PET-MAD-S 1.6+D3(BJ) (machine-learned potential) run on Ba3Sr3Au4Zn4As8 [C2/m] finished: formation energy = -0.93 eV/atom
GGA-PBEsol run on MgLaGa2Al [I-4m2] finished: formation energy = -0.50 eV/atom
optB88-vdW run on Ca2HFBrCl [I2_12_12_1] finished: formation energy = -2.63 eV/atom
HSE run on Ru9Ir7 [P3m1] finished: formation energy = 0.00 eV/atom
HSE run on V3Al2C [P4_132] finished: formation energy = -0.52 eV/atom
r²SCAN run on MgCd3Zn2S6 [Cm] finished: formation energy = -0.98 eV/atom
SevenNet-0 (machine-learned potential) run on Sr2SnO4 [P4_2/ncm] finished: formation energy = -2.43 eV/atom
GGA-PBEsol run on Ga2MnWO8 [Cmmm] finished: formation energy = -1.92 eV/atom
HSE run on LaSnSe [I4/mmm] (remark: doubtful: it includes the strain energy of another functional's geometry) finished: formation energy = -1.50 eV/atom
r²SCAN run on Nb3B2 [P4/mbm] finished: formation energy = -0.72 eV/atom
HSE run on HfZrSiGeO8 [I-4m2] finished: formation energy = -3.05 eV/atom
SevenNet-l3i5+D3(BJ) (machine-learned potential) run on ZrPt2S6 [C2/m], 2D form, 1 layer finished: formation energy = -0.71 eV/atom
HSE run on WMo3C4 [Pmn2_1] (remark: doubtful: it includes the strain energy of another functional's geometry) finished: formation energy = -0.19 eV/atom
GGA-PBEsol run on Ir3CuAl4 [P4/mmm] finished: formation energy = -0.76 eV/atom
HSE run on NaRhS2 [P-3m1] finished: formation energy = -0.98 eV/atom
PET-OMat-S (machine-learned potential) run on In2GaAlTe4 [I-42m] finished: formation energy = -0.35 eV/atom
r²SCAN run on Ti6W3CoNi2 [Cmmm] (remark: doubtful: a missing or small moment may come from starting with too little spin, or none) finished: formation energy = -0.17 eV/atom
r²SCAN run on TiPtAu7 [Imm2] finished: formation energy = -0.14 eV/atom
r²SCAN run on CeNiAl3Si [Cm] finished: formation energy = -0.53 eV/atom
DFT-LDA run on Cu2SiSe2S [Cmc2_1] (remark: doubtful: it includes the strain energy of another functional's geometry) finished: formation energy = -0.28 eV/atom
DFT-LDA run on TiSn2S6 [P-31m] finished: formation energy = -0.75 eV/atom
MACE-MPA-0 (machine-learned potential) run on VCr5 [Cmmm] finished: formation energy = -0.03 eV/atom
PET-OMat-S (machine-learned potential) run on WNi4 [I4/m] finished: formation energy = -0.11 eV/atom
GGA-PBEsol run on ScAuAg [P4/nmm] finished: formation energy = -0.62 eV/atom
PET-OMat-S (machine-learned potential) run on Au3InSbBi [P21/m] finished: formation energy = -0.07 eV/atom
MACE-MPA-0 (machine-learned potential) run on Fe5B2Ge [I4/mcm] finished: formation energy = -0.25 eV/atom
r2SCAN+D3(BJ) run on HfSn3S4Se4 [Cm] finished: formation energy = -0.78 eV/atom
HSE run on Bi2AsSe [R-3m] (remark: doubtful: it includes the strain energy of another functional's geometry) finished: formation energy = -0.05 eV/atom
GGA-PBEsol run on Nb3VMo2Al2 [C2] finished: formation energy = -0.19 eV/atom
r²SCAN run on Ti2Co2Al [P4/mbm] finished: formation energy = -0.37 eV/atom
GGA-PBEsol run on Sc8Te3Se [Amm2] finished: formation energy = -0.89 eV/atom
HSE run on Cd3ZnSTe3 [Amm2] finished: formation energy = -0.57 eV/atom